TiGeSi₂O₈ (Immm), +2% biaxial strain in the (100) plane by PBEsol => hole conductivity effective mass (directional harmonic mean) 1.678 m₀, E_strain 8.775 meV per atom, average in-plane stress (tensile positive) 7.675 GPa
ZnGeN₂ (zinc germanium nitride) (Pna2₁), on the lattice of ZnSiN2 by rSCAN => hole conductivity effective mass (directional harmonic mean) 0.575 m₀
Sr2ZrTiO6 (P4/mmm), at 15 GPa by PBE (remark: doubtful) => hole conductivity effective mass (directional harmonic mean) 1.252 m₀
Au₂BiAsO₈ (C2), +3% uniaxial strain along [100], other dimensions held by PW91 (remark: doubtful) => hole conductivity effective mass (directional harmonic mean) 4.642 m₀
AlGaAs2 (P-4m2), on the lattice of AlGaP2 by LDA => hole conductivity effective mass (directional harmonic mean) 0.201 m₀
ordered SrHf₀.₅Ti₀.₅O₃ (Pmm2) by SCAN (remark: doubtful) => hole conductivity effective mass (directional harmonic mean) 1.281 m₀
ordered ScGa₀.₅Al₀.₅O₃ (Cm) by LAK (remark: doubtful) => hole conductivity effective mass (directional harmonic mean) 6.223 m₀
K3LaCl6 (Fm-3m) by r2SCAN (remark: doubtful) => hole conductivity effective mass (directional harmonic mean) 2.696 m₀